Calculated properties

the reaction N2H4* → NH2NH* + H* on Mo(110) precovered with 7.1 CO per nm² (1.12 nm² cell) was studied in harmonic transition-state theory on rev-vdW-DF2 (remark: this method missed its lab check on clean surfaces' barriers), where its log10 kf(200 °C) in s⁻¹ equals 4.3, its log10 kf(300 °C) in s⁻¹ equals 5.9, its log10 kf(400 °C) in s⁻¹ equals 7.0 and its log10 of the reverse reaction rate per site in s⁻¹ at unit coverages and 300 °C equals -1.4.